Relaxed structures from a DFT study of these cases:
- an O vacancy with added 2 H near the interface of amorphous Al2O3 on SnO(001)
- an O vacancy near the interface of amorphous Al2O3 on SnO(001)

They can include metastable forms and reference structures, such as a clean host or a free molecule. Learned potentials proposed many of the starting structures, and made any amorphous part.

A periodic cell (Al50H2O122Sn48, charge +1, net moment 1 μB), relaxed in r2SCAN+rVV10:
222
Lattice="10.7281 0 0 0 10.7281 0 0 0 28.4067" pbc="T T T"
Sn 1.681 2.15 1.733
Sn 7.017 2.08 1.685
Sn 4.433 4.747 1.692
Sn 9.862 4.836 1.669
Sn 7.071 7.479 1.666
Sn 9.644 10.222 1.682
Sn 1.744 7.558 1.892
Sn 4.233 10.117 1.91
O 8.46 3.466 2.717
O 0.245 0.85 2.839
O 5.817 6.072 2.831
O 3.131 6.154 2.834
O 8.504 6.154 2.802
O 5.644 8.748 2.849
O 0.283 8.907 2.845
O 5.601 0.707 2.858
O 8.275 0.801 2.923
O 5.775 3.387 2.911
O 0.408 3.531 2.937
O 3.095 3.46 2.913
O 0.468 6.224 2.909
O 8.336 8.842 2.867
O 2.913 0.782 2.971
O 2.966 8.817 3.145
Sn 9.694 2.172 4.003
Sn 7.157 4.77 3.962
Sn 9.717 7.518 4.007
Sn 6.999 10.143 4.033
Sn 4.371 2.117 4.071
Sn 1.768 4.811 4.058
Sn 4.447 7.392 4.076
Sn 1.538 10.236 4.109
Sn 1.737 2.049 6.499
Sn 7.098 2.013 6.491
Sn 4.497 4.683 6.496
Sn 9.861 4.729 6.486
Sn 1.732 7.408 6.493
Sn 7.101 7.377 6.489
Sn 4.34 10.052 6.497
Sn 9.698 10.093 6.493
O 5.69 0.649 7.609
O 0.328 0.715 7.609
O 3.149 3.359 7.637
O 8.513 3.368 7.59
O 3.14 6.042 7.591
O 8.505 6.053 7.62
O 5.688 8.697 7.622
O 0.318 8.761 7.619
O 3.005 0.68 7.674
O 8.369 0.691 7.707
O 5.831 3.333 7.7
O 0.462 3.397 7.69
O 5.827 6.016 7.676
O 0.463 6.081 7.687
O 3.009 8.724 7.707
O 8.372 8.733 7.672
Sn 4.42 1.996 8.796
Sn 9.779 2.035 8.784
Sn 1.815 4.72 8.787
Sn 7.184 4.689 8.783
Sn 4.413 7.365 8.781
Sn 9.775 7.406 8.786
Sn 1.653 10.083 8.788
Sn 7.018 10.056 8.793
Sn 4.627 4.531 11.145
Sn 9.951 4.51 11.132
Sn 1.842 7.277 11.129
Sn 7.097 7.272 11.147
Sn 1.852 1.87 11.197
Sn 7.201 1.873 11.235
Sn 4.417 9.963 11.224
Sn 9.782 10.035 11.204
O 3.228 5.904 12.211
O 8.576 5.91 12.221
O 3.285 3.218 12.317
O 8.643 3.232 12.345
O 5.788 0.538 12.391
O 0.42 0.586 12.377
O 5.958 3.233 12.441
O 0.597 3.26 12.409
O 5.9 5.92 12.418
O 0.552 5.955 12.391
O 0.338 8.639 12.358
O 3.043 8.575 12.425
O 5.723 8.594 12.393
O 8.396 8.573 12.424
O 3.095 0.544 12.459
O 8.459 0.543 12.506
Sn 9.811 7.243 13.227
Sn 1.969 4.556 13.401
Sn 7.281 4.574 13.505
Sn 4.463 7.216 13.455
Sn 4.522 1.9 13.579
Sn 9.893 1.927 13.567
Sn 7.078 9.935 13.563
Sn 1.736 9.951 13.553
H 3.034 6.204 15.508
O 10.678 4.931 15.667
Al 9.982 6.637 15.79
O 2.418 6.281 16.268
H 3.458 8.802 16.506
Al 1.529 4.683 16.566
O 10.685 7.981 16.639
O 8.748 5.9 16.928
O 2.662 3.567 17.101
Al 9.651 4.373 17.071
O 3.606 0.845 17.284
O 0.679 1.593 17.271
O 8.988 10.672 17.337
Al 2.82 7.56 17.418
O 8.793 2.911 17.541
Al 9.89 9.131 17.64
Al 4.069 10.014 17.596
Al 2.335 1.974 17.654
O 5.91 3.907 17.753
Al 9.834 1.432 17.861
O 0.368 4.753 18.04
O 8.277 8.448 18.036
O 5.72 9.414 18.022
Al 7.439 10.177 18.203
Al 7.139 2.863 18.352
Al 8.319 6.74 18.409
O 4.184 7.032 18.443
O 6.799 1.156 18.707
O 1.728 7.109 18.712
O 6.673 6.518 18.888
O 2.928 9.495 18.896
Al 5.625 7.909 19.007
Al 5.952 4.904 19.151
O 10.708 9.335 19.233
Al 0.519 5.885 19.396
O 9.668 1.17 19.593
O 2.354 1.814 19.567
O 9.465 6.143 19.603
O 7.288 3.946 19.844
Al 3.291 6.141 19.762
Al 1.517 8.534 19.933
Al 2.957 0.189 20.046
O 7.733 10.061 20.001
O 1.972 4.966 20.152
O 4.663 5.173 20.362
Al 6.487 0.711 20.485
Al 9.563 10.019 20.477
O 4.588 0.497 20.662
Al 2.172 3.227 20.691
O 5.726 8.36 20.718
O 0.574 7.202 20.82
O 3.059 7.367 21.032
Al 10.057 1.943 21.082
O 1.927 9.88 21.127
O 8.969 8.397 21.346
O 6.285 2.234 21.405
Al 9.428 6.607 21.397
O 0.671 2.969 21.502
Al 7.335 3.778 21.648
Al 7.271 8.954 21.584
O 3.643 3.131 21.693
O 10.126 0.32 21.846
O 8.93 3.048 21.866
O 7.887 5.725 21.91
Al 4.675 1.743 21.981
Al 4.521 7.881 21.961
Al 1.488 6.352 22.139
O 6.879 10.627 22.124
Al 4.377 4.773 22.235
O 10.606 5.491 22.351
O 5.017 6.412 22.717
Al 2.123 9.377 22.818
O 2.671 5.22 22.887
Al 10.166 3.818 22.972
O 6.044 4.246 22.999
O 3.887 9.163 22.993
O 6.891 8.162 23.109
Al 6.752 6.261 23.17
O 1.512 7.756 23.275
Al 10.536 0.502 23.595
O 4.398 1.034 23.555
Al 7.396 0.543 23.653
O 10.588 2.238 23.89
O 1.408 10.55 23.852
O 7.303 2.213 24.116
O 8.96 10.611 24.124
O 9.123 4.317 24.346
Al 4.679 9.898 24.421
O 4.02 3.606 24.62
Al 2.681 4.763 24.642
Al 5.874 3.278 24.699
O 6.421 10.328 24.839
O 7.156 6.546 24.863
Al 6.932 8.36 24.934
Al 1.456 7.373 25.005
Al 3.748 1.751 25.116
O 1.077 4.247 25.157
O 5.138 8.318 25.264
O 2.903 6.364 25.433
Al 8.388 2.904 25.464
O 10.663 6.655 25.472
Al 0.517 2.49 25.57
O 2.114 1.785 25.72
Al 10.078 4.964 25.716
O 3.622 10.569 25.668
O 1.457 8.851 25.841
O 10.702 0.525 25.906
O 5.312 1.968 25.897
O 6.99 3.953 25.914
Al 9.106 10.517 25.926
Al 1.711 10.667 25.861
O 8.459 8.788 26.017
O 8.04 1.128 26.402
O 9.876 3.247 26.444
Al 7.063 5.633 26.38
Al 4.318 7.154 26.351
Al 6.334 0.678 26.465
Al 9.576 7.483 26.689
O 8.773 5.894 26.861
O 5.544 6.146 27
O 3.431 8.197 27.471
Al 3.889 9.955 27.502
O 5.563 10.399 27.586
Al 1.589 8.64 27.671
O 2.115 10.37 27.699
O 10.642 8.138 27.867

A periodic cell (Al50H2O122Sn48, charge +2), relaxed in r2SCAN+rVV10:
222
Lattice="10.7281 0 0 0 10.7281 0 0 0 28.4067" pbc="T T T"
Sn 7.08 2.023 1.648
Sn 9.938 4.795 1.626
Sn 7.123 7.433 1.626
Sn 9.698 10.175 1.645
Sn 1.75 2.091 1.702
Sn 4.503 4.684 1.653
Sn 1.8 7.504 1.858
Sn 4.279 10.054 1.88
O 8.536 3.424 2.676
O 5.655 0.646 2.831
O 0.303 0.803 2.814
O 5.883 6.013 2.8
O 3.196 6.089 2.8
O 8.569 6.112 2.762
O 5.694 8.688 2.832
O 8.384 8.798 2.838
O 0.329 8.864 2.821
O 8.329 0.761 2.915
O 5.851 3.326 2.893
O 3.171 3.401 2.893
O 0.482 3.485 2.91
O 0.532 6.179 2.905
O 2.966 0.727 2.967
O 3.011 8.75 3.146
Sn 7.233 4.718 3.911
Sn 4.44 2.055 4.034
Sn 9.759 2.129 3.958
Sn 1.842 4.757 4.018
Sn 4.505 7.325 4.036
Sn 9.772 7.471 3.964
Sn 7.052 10.091 3.994
Sn 1.588 10.18 4.075
Sn 1.771 2.023 6.482
Sn 7.133 1.982 6.473
Sn 4.538 4.65 6.473
Sn 9.902 4.71 6.463
Sn 1.772 7.388 6.475
Sn 7.141 7.352 6.468
Sn 4.374 10.018 6.482
Sn 9.733 10.073 6.477
O 5.723 0.612 7.603
O 0.362 0.697 7.606
O 3.188 3.331 7.632
O 8.554 3.347 7.572
O 3.186 6.013 7.571
O 8.551 6.03 7.609
O 0.356 8.744 7.609
O 5.726 8.663 7.614
O 3.039 0.652 7.661
O 8.401 0.669 7.705
O 5.871 3.297 7.697
O 0.501 3.38 7.684
O 5.872 5.981 7.665
O 0.51 6.065 7.681
O 3.047 8.693 7.712
O 8.411 8.709 7.666
Sn 4.458 1.963 8.769
Sn 9.816 2.019 8.758
Sn 1.861 4.699 8.758
Sn 7.23 4.66 8.753
Sn 4.457 7.327 8.755
Sn 9.819 7.382 8.761
Sn 7.057 10.023 8.769
Sn 1.691 10.059 8.767
Sn 1.81 1.914 11.248
Sn 4.615 4.551 11.193
Sn 9.94 4.553 11.185
Sn 1.83 7.319 11.176
Sn 7.092 7.3 11.192
Sn 7.167 1.9 11.292
Sn 4.383 9.981 11.267
Sn 9.746 10.073 11.266
O 3.23 5.937 12.222
O 3.268 3.24 12.347
O 8.578 5.945 12.264
O 0.379 0.633 12.42
O 5.743 0.552 12.424
O 8.618 3.265 12.362
O 5.902 5.928 12.436
O 0.55 6.005 12.414
O 5.713 8.607 12.412
O 0.325 8.684 12.397
O 3.053 0.575 12.475
O 5.93 3.24 12.516
O 0.576 3.311 12.466
O 3.03 8.608 12.473
O 8.388 8.608 12.461
O 8.415 0.578 12.556
Sn 9.806 7.279 13.278
Sn 1.966 4.607 13.452
Sn 4.458 7.232 13.49
Sn 4.481 1.913 13.608
Sn 9.864 1.976 13.615
Sn 7.269 4.602 13.552
Sn 1.71 9.989 13.592
Sn 7.044 9.955 13.603
H 3.078 6.312 15.621
O 0.008 4.981 15.717
Al 10.02 6.668 15.846
O 2.429 6.386 16.35
H 3.587 8.834 16.425
O 10.72 8.033 16.649
Al 1.569 4.769 16.661
O 8.782 5.916 16.951
O 2.675 3.573 17.094
Al 9.678 4.382 17.1
O 0.672 1.598 17.286
O 8.988 10.683 17.345
O 8.794 2.926 17.533
Al 2.787 7.692 17.549
Al 4.09 9.968 17.578
O 5.9 3.902 17.742
Al 9.889 9.148 17.664
Al 2.25 2.076 17.814
O 3.505 0.795 17.907
Al 9.821 1.445 17.883
O 8.282 8.449 18.04
O 5.726 9.409 18.034
O 0.379 4.717 18.1
Al 7.444 10.181 18.22
Al 7.139 2.875 18.355
Al 8.315 6.742 18.436
O 4.181 7.003 18.457
O 6.797 1.163 18.687
O 2.847 9.263 18.719
O 1.7 7.02 18.756
O 6.667 6.507 18.884
Al 5.614 7.888 19.016
Al 5.922 4.9 19.147
O 10.694 9.341 19.25
Al 0.49 5.861 19.464
O 9.66 1.203 19.61
O 9.445 6.133 19.632
O 2.208 1.928 19.672
Al 2.985 0.28 19.806
O 7.269 3.952 19.841
Al 3.26 6.127 19.772
Al 1.502 8.514 19.939
O 7.728 10.079 20.008
O 1.931 4.976 20.248
O 4.635 5.153 20.367
Al 6.463 0.728 20.473
Al 9.552 10.018 20.501
O 4.568 0.515 20.603
O 5.715 8.361 20.716
Al 2.118 3.271 20.842
O 0.538 7.228 20.847
O 3.039 7.369 21.032
O 2.01 9.923 21
Al 10.037 1.954 21.115
O 6.248 2.246 21.398
Al 9.406 6.623 21.427
O 8.943 8.411 21.356
O 0.612 3.006 21.627
Al 7.305 3.786 21.65
Al 7.246 8.968 21.592
O 3.625 3.133 21.756
O 10.128 0.323 21.856
O 8.89 3.053 21.88
O 7.864 5.737 21.913
Al 4.64 1.72 21.965
Al 4.503 7.885 21.955
Al 1.475 6.372 22.145
O 6.843 10.642 22.12
Al 4.366 4.776 22.259
O 10.582 5.517 22.376
O 4.999 6.42 22.719
Al 2.136 9.437 22.729
O 2.65 5.23 22.9
Al 10.137 3.83 22.985
O 6.035 4.26 23.013
O 3.887 9.184 22.967
O 6.873 8.172 23.114
Al 6.734 6.268 23.176
O 1.52 7.809 23.245
Al 10.519 0.502 23.614
Al 7.377 0.555 23.647
O 4.385 1.03 23.552
O 1.411 10.573 23.809
O 10.507 2.236 23.935
O 7.288 2.221 24.123
O 8.935 10.601 24.114
O 9.106 4.34 24.36
Al 4.667 9.914 24.399
O 4.007 3.622 24.63
Al 5.866 3.29 24.707
Al 2.663 4.774 24.652
O 6.408 10.338 24.841
O 7.143 6.559 24.868
Al 6.92 8.371 24.935
Al 1.449 7.405 24.967
Al 3.735 1.767 25.105
O 1.062 4.251 25.165
O 5.123 8.334 25.26
O 2.887 6.384 25.423
Al 8.388 2.916 25.457
O 10.664 6.673 25.463
Al 0.497 2.501 25.578
O 2.097 1.789 25.708
Al 10.074 4.979 25.721
O 3.609 10.573 25.657
O 1.435 8.87 25.828
Al 1.703 10.676 25.836
O 10.691 0.509 25.888
O 5.295 1.977 25.897
O 6.983 3.959 25.925
Al 9.085 10.52 25.914
O 8.45 8.793 26.028
Al 4.31 7.158 26.335
O 8.031 1.131 26.407
Al 7.059 5.643 26.381
Al 6.323 0.688 26.455
O 9.866 3.262 26.462
Al 9.58 7.495 26.685
O 8.771 5.91 26.868
O 5.538 6.162 27.007
O 3.419 8.203 27.455
Al 3.88 9.958 27.455
Al 1.587 8.648 27.639
O 5.545 10.424 27.594
O 2.113 10.376 27.694
O 10.651 8.128 27.882

A periodic cell (Al50H2O122Sn48), relaxed in r2SCAN+rVV10:
222
Lattice="10.7281 0 0 0 10.7281 0 0 0 28.4067" pbc="T T T"
Sn 7.207 2.057 1.684
Sn 4.634 4.725 1.692
Sn 10.072 4.835 1.672
Sn 7.24 7.465 1.665
Sn 9.808 10.21 1.702
Sn 1.87 2.131 1.756
Sn 1.886 7.554 1.901
Sn 4.364 10.094 1.877
O 8.676 3.457 2.704
O 5.759 0.68 2.836
O 6.011 6.047 2.847
O 3.318 6.145 2.808
O 8.695 6.146 2.789
O 5.787 8.728 2.837
O 0.417 0.846 2.858
O 3.31 3.448 2.93
O 5.994 3.358 2.932
O 8.478 8.822 2.886
O 0.423 8.907 2.892
O 3.078 0.776 3.015
O 8.439 0.795 2.962
O 0.621 3.526 2.961
O 0.649 6.213 2.964
O 3.101 8.79 3.178
Sn 9.881 2.169 4.011
Sn 7.365 4.752 3.957
Sn 9.88 7.503 4.026
Sn 7.142 10.125 4.029
Sn 4.569 2.09 4.075
Sn 1.979 4.805 4.067
Sn 4.616 7.378 4.067
Sn 1.709 10.224 4.136
Sn 10.073 4.749 6.541
Sn 7.268 2.029 6.551
Sn 1.907 2.087 6.562
Sn 4.71 4.724 6.555
Sn 7.333 7.401 6.55
Sn 1.974 7.454 6.557
Sn 4.533 10.09 6.562
Sn 9.892 10.111 6.561
O 8.699 3.38 7.616
O 5.918 8.732 7.644
O 0.496 0.747 7.668
O 3.176 0.731 7.717
O 5.857 0.679 7.692
O 3.33 3.411 7.671
O 6.074 6.042 7.731
O 0.711 6.108 7.714
O 3.39 6.098 7.657
O 8.752 6.067 7.681
O 0.548 8.794 7.664
O 8.536 0.702 7.751
O 0.644 3.43 7.77
O 6.016 3.362 7.76
O 8.602 8.738 7.754
O 3.239 8.771 7.791
Sn 9.953 2.063 8.842
Sn 7.403 4.707 8.841
Sn 2.031 4.765 8.845
Sn 10.025 7.418 8.847
Sn 4.595 2.044 8.856
Sn 4.666 7.406 8.851
Sn 1.859 10.123 8.855
Sn 7.221 10.071 8.858
Sn 1.946 2.004 11.305
Sn 10.143 4.612 11.312
Sn 4.827 4.715 11.313
Sn 9.952 10.065 11.346
Sn 7.28 1.954 11.399
Sn 2.146 7.432 11.355
Sn 7.391 7.367 11.357
Sn 4.602 10.079 11.447
O 3.389 3.384 12.288
O 0.505 0.684 12.433
O 8.743 3.286 12.415
O 0.851 6.037 12.448
O 3.534 6.083 12.444
O 8.554 0.591 12.537
O 3.185 0.717 12.532
O 6.212 6.013 12.543
O 8.887 5.972 12.459
O 0.643 8.719 12.452
O 6.027 8.71 12.478
O 5.878 0.659 12.643
O 0.707 3.343 12.566
O 6.061 3.356 12.583
O 8.721 8.623 12.601
O 3.333 8.753 12.69
Sn 10.156 7.316 13.455
Sn 2.168 4.666 13.575
Sn 10.016 1.998 13.666
Sn 4.572 2.09 13.698
Sn 7.479 4.647 13.668
Sn 4.764 7.359 13.736
Sn 7.297 10.013 13.73
Sn 1.901 10.112 13.728
O 0.008 4.754 15.56
H 5.64 0.615 16.035
Al 10.717 6.753 16.023
H 3.164 8.686 16.21
O 1.752 6.392 16.37
Al 1.496 4.661 16.649
O 0.259 8.367 16.742
Al 9.585 4.453 16.857
O 9.074 6.155 16.87
O 8.639 3.014 17.178
O 2.615 3.513 17.196
O 0.594 1.494 17.328
O 8.933 0.046 17.384
Al 2.398 7.891 17.387
Al 5.111 0.421 17.509
Al 9.686 1.625 17.734
O 5.948 3.803 17.734
Al 9.947 9.312 17.694
Al 2.174 1.987 17.85
O 3.502 0.786 17.967
O 0.204 4.595 18.046
O 8.367 8.492 18.022
O 5.78 9.488 18.031
Al 7.487 10.074 18.216
Al 8.271 6.775 18.315
O 3.942 7.056 18.346
Al 7.259 2.873 18.437
O 6.504 1.121 18.594
O 6.554 6.562 18.665
O 1.516 6.974 18.799
Al 5.384 7.925 18.819
O 2.455 9.268 18.76
Al 5.83 4.917 19.044
O 9.047 1.914 19.361
Al 0.33 5.766 19.387
O 10.52 9.403 19.369
Al 3.061 6.138 19.617
O 9.285 6.092 19.606
Al 2.87 0.064 19.651
O 2.046 1.775 19.68
O 7.145 4.014 19.875
Al 1.341 8.483 19.948
O 7.688 10.139 20.005
O 1.768 4.916 20.227
O 4.483 5.154 20.236
Al 6.31 0.656 20.455
O 4.445 0.415 20.558
O 5.556 8.302 20.614
Al 9.374 9.757 20.63
Al 1.937 3.179 20.76
Al 9.74 2.067 20.918
O 0.33 7.209 20.887
O 2.857 7.255 21.03
O 1.858 9.846 21.077
O 6.103 2.187 21.353
Al 9.283 6.523 21.408
O 8.713 8.3 21.414
O 0.398 2.957 21.527
O 9.899 0.405 21.623
Al 7.133 3.773 21.648
Al 7.012 8.877 21.569
O 3.466 3.09 21.676
Al 4.46 1.657 21.88
O 8.693 3.028 21.945
O 7.728 5.689 21.94
Al 4.329 7.82 21.855
Al 4.196 4.753 22.118
Al 1.36 6.312 22.084
O 6.681 10.559 22.097
O 10.459 5.443 22.379
O 4.858 6.371 22.635
Al 2.004 9.351 22.741
O 2.52 5.163 22.886
O 3.765 9.093 22.948
Al 9.999 3.774 22.963
O 5.85 4.209 22.979
O 6.679 8.119 23.105
Al 6.564 6.223 23.153
O 1.404 7.723 23.254
Al 10.399 0.535 23.368
O 4.245 0.977 23.493
Al 7.258 0.521 23.587
O 1.196 10.499 23.775
O 10.434 2.2 23.905
O 8.868 10.617 24.016
O 7.146 2.176 24.096
Al 4.559 9.848 24.34
O 8.99 4.28 24.368
O 3.864 3.543 24.642
Al 2.538 4.707 24.625
Al 5.714 3.236 24.664
O 7.009 6.506 24.845
O 6.309 10.281 24.787
Al 6.801 8.318 24.912
Al 1.338 7.334 24.963
Al 3.606 1.701 25.056
O 0.953 4.183 25.205
O 5.013 8.293 25.267
Al 8.248 2.875 25.434
O 2.781 6.316 25.418
O 10.558 6.604 25.473
Al 0.363 2.41 25.585
O 3.479 10.496 25.592
O 1.976 1.712 25.672
Al 9.974 4.908 25.719
O 1.308 8.811 25.821
Al 9.005 10.494 25.826
Al 1.554 10.622 25.81
O 5.17 1.897 25.852
O 6.833 3.909 25.894
O 10.578 0.492 25.997
O 8.374 8.758 25.961
O 7.915 1.073 26.342
Al 4.199 7.097 26.317
Al 6.214 0.62 26.388
Al 6.942 5.591 26.357
O 9.726 3.197 26.455
Al 9.48 7.445 26.675
O 8.646 5.867 26.859
O 5.434 6.122 27.006
O 3.311 8.145 27.436
Al 3.777 9.896 27.374
O 5.438 10.362 27.535
Al 1.483 8.602 27.634
O 2.034 10.321 27.678
O 10.56 8.047 27.89

A periodic cell (Al50H2O122Sn48, charge +3, net moment 1 μB), relaxed in r2SCAN+rVV10:
222
Lattice="10.7281 0 0 0 10.7281 0 0 0 28.4067" pbc="T T T"
Sn 1.784 2.018 1.749
Sn 7.122 1.969 1.712
Sn 4.524 4.628 1.705
Sn 9.942 4.73 1.685
Sn 7.161 7.379 1.69
Sn 9.75 10.115 1.705
Sn 1.834 7.431 1.886
Sn 4.342 9.994 1.913
O 8.554 3.37 2.775
O 8.584 6.055 2.84
O 5.713 0.592 2.895
O 0.361 0.731 2.893
O 3.19 3.334 2.948
O 5.869 3.276 2.944
O 3.216 6.017 2.872
O 5.901 5.962 2.853
O 0.55 6.105 2.941
O 5.752 8.639 2.906
O 8.44 8.741 2.903
O 0.384 8.792 2.878
O 3.025 0.659 3.015
O 8.384 0.708 2.978
O 0.497 3.414 2.95
O 3.065 8.677 3.171
Sn 9.805 2.063 4.022
Sn 7.242 4.666 3.976
Sn 9.82 7.406 4.018
Sn 4.472 1.994 4.08
Sn 1.857 4.687 4.06
Sn 4.534 7.272 4.086
Sn 7.107 10.037 4.053
Sn 1.656 10.102 4.12
Sn 1.812 1.934 6.51
Sn 7.172 1.925 6.503
Sn 4.554 4.59 6.504
Sn 9.918 4.627 6.493
Sn 1.834 7.298 6.503
Sn 7.2 7.294 6.498
Sn 4.452 9.959 6.512
Sn 9.811 9.989 6.506
O 0.428 0.6 7.647
O 5.79 0.566 7.641
O 8.567 3.278 7.621
O 3.22 5.935 7.635
O 8.583 5.962 7.642
O 0.44 8.648 7.629
O 5.812 8.615 7.643
O 3.105 0.574 7.679
O 8.466 0.6 7.693
O 5.884 3.25 7.701
O 0.512 3.284 7.683
O 3.201 3.254 7.652
O 5.906 5.931 7.664
O 0.542 5.964 7.679
O 3.133 8.616 7.71
O 8.494 8.64 7.692
Sn 4.497 1.905 8.801
Sn 9.858 1.936 8.787
Sn 1.876 4.607 8.79
Sn 7.245 4.603 8.787
Sn 4.522 7.266 8.79
Sn 9.883 7.297 8.791
Sn 1.771 9.967 8.796
Sn 7.135 9.966 8.799
Sn 1.844 1.813 11.249
Sn 9.968 4.473 11.233
Sn 1.931 7.208 11.231
Sn 7.2 1.858 11.307
Sn 4.651 4.517 11.259
Sn 7.182 7.237 11.263
Sn 4.47 9.896 11.304
Sn 9.81 9.955 11.256
O 3.283 3.146 12.339
O 8.647 5.879 12.35
O 0.45 8.545 12.343
O 0.428 0.503 12.394
O 5.791 0.519 12.445
O 0.583 3.176 12.444
O 8.622 3.196 12.409
O 3.295 5.849 12.37
O 0.616 5.865 12.405
O 5.833 8.57 12.443
O 3.107 0.492 12.484
O 8.461 0.501 12.482
O 5.935 3.198 12.534
O 5.972 5.88 12.462
O 3.146 8.528 12.499
O 8.519 8.543 12.509
Sn 9.928 7.195 13.33
Sn 1.98 4.477 13.497
Sn 4.513 1.851 13.595
Sn 9.904 1.864 13.618
Sn 7.306 4.537 13.611
Sn 4.549 7.187 13.604
Sn 1.766 9.891 13.582
Sn 7.139 9.913 13.621
O 10.512 4.638 15.587
Al 10.409 6.588 15.863
O 1.54 6.367 16.07
H 4.047 1.263 16.491
Al 1.399 4.617 16.477
O 0.059 8.262 16.659
O 8.938 6.086 16.897
Al 1.87 7.892 16.918
O 2.582 3.52 17.008
O 3.488 0.793 17.134
Al 9.552 4.414 17.054
O 8.852 0.069 17.326
O 0.57 1.545 17.306
Al 3.735 9.72 17.439
H 4.418 6.601 17.487
O 8.664 2.988 17.553
Al 2.174 2.007 17.711
Al 9.814 9.311 17.663
O 5.824 4.033 17.797
Al 9.703 1.526 17.884
O 0.295 4.751 18.017
O 8.236 8.553 17.991
O 5.588 9.46 17.957
Al 7.301 10.274 18.183
Al 7.035 2.952 18.395
Al 8.347 6.85 18.361
O 4.27 6.987 18.364
O 1.716 7.186 18.64
O 6.67 1.246 18.718
O 6.704 6.603 18.857
Al 5.667 8.012 18.991
O 2.84 9.702 18.972
Al 5.929 5.027 19.209
O 10.657 9.428 19.241
Al 0.495 5.943 19.344
O 2.36 1.889 19.544
O 9.565 1.268 19.607
O 9.445 6.224 19.584
Al 3.198 6.243 19.661
O 7.23 4.024 19.875
Al 1.541 8.618 19.929
O 7.658 10.135 19.976
O 1.939 5.025 20.089
Al 2.93 0.275 20.151
O 4.593 5.302 20.354
Al 6.434 0.789 20.514
Al 9.507 10.096 20.478
O 4.554 0.593 20.737
Al 2.144 3.317 20.683
O 5.716 8.432 20.704
O 0.571 7.257 20.799
O 3.068 7.538 20.876
Al 10.002 2.034 21.085
O 1.854 9.976 21.184
O 8.93 8.473 21.329
O 6.263 2.316 21.444
Al 9.373 6.677 21.372
O 0.643 3.03 21.482
Al 7.24 9.03 21.593
O 3.61 3.229 21.688
Al 7.294 3.865 21.682
O 10.066 0.407 21.841
O 8.893 3.14 21.889
O 7.829 5.811 21.906
Al 4.466 7.98 21.91
Al 4.649 1.856 22.024
O 6.872 10.704 22.135
Al 4.328 4.891 22.203
Al 1.381 6.415 22.165
O 10.529 5.564 22.36
O 4.962 6.525 22.699
Al 2.075 9.459 22.849
O 2.615 5.315 22.863
Al 10.112 3.896 23.005
O 5.986 4.349 23.012
O 3.845 9.237 22.989
O 6.871 8.248 23.124
Al 6.697 6.356 23.174
O 1.476 7.826 23.277
Al 10.492 0.586 23.57
O 4.357 1.116 23.579
Al 7.366 0.634 23.664
O 10.553 2.313 23.904
O 1.348 10.625 23.889
O 7.255 2.303 24.139
O 8.932 10.708 24.147
O 9.072 4.396 24.373
Al 4.647 9.981 24.409
O 3.969 3.683 24.63
Al 2.635 4.839 24.626
Al 5.827 3.372 24.719
O 7.11 6.628 24.875
Al 6.908 8.444 24.946
O 6.388 10.414 24.852
Al 1.424 7.446 25.009
Al 3.705 1.84 25.133
O 1.031 4.324 25.145
O 5.109 8.408 25.282
O 2.873 6.436 25.425
Al 8.34 2.989 25.493
O 10.634 6.732 25.491
Al 0.473 2.56 25.589
Al 10.042 5.042 25.73
O 3.577 10.631 25.666
O 2.076 1.861 25.75
Al 1.66 0.022 25.873
O 5.264 2.056 25.919
O 6.944 4.037 25.943
O 1.405 8.927 25.851
Al 9.073 10.613 25.942
O 10.666 0.615 25.985
O 8.444 8.874 26.052
Al 4.294 7.214 26.34
O 7.995 1.213 26.429
Al 7.033 5.72 26.394
Al 6.29 0.762 26.466
O 9.84 3.332 26.466
Al 9.562 7.562 26.715
O 8.742 5.98 26.888
O 5.519 6.234 27.037
Al 3.863 10.004 27.441
O 3.395 8.25 27.464
O 5.51 10.505 27.614
Al 1.576 8.696 27.652
O 2.107 10.419 27.733
O 10.654 8.156 27.924
